Compound & Case & Method & Remark & Barrier for reaching the tetragonal structure [meV per formula unit] \\
\hline
gallium-doped ZrO$_2$ in the polar Pca2_1 phase, Ga on 6.25% of cation sites with compensating V_O on 1.56% of O sites & Zr$_{30}$Ga$_2$O$_{63}$ SQS (one configuration), (111) film strained biaxially by +2%, collective polarization reversal, o-t-o path & HSE06 on r2SCAN+rVV10 geometries & not checked against measurements; the tetragonal structure is distorted; the reversed state isn't stable & 11.7 \\